With r2SCAN+rVV10, we obtain for N_Ge in GeSi5 (No. 31) (1 in 4) a ΔE_sub of 1.26 eV.
Calculations on Ga_Al in In3AlPAs3 (No. 25) (1 in 4) with GGA-PBEsol yield a ΔE_sub of 0.36 eV.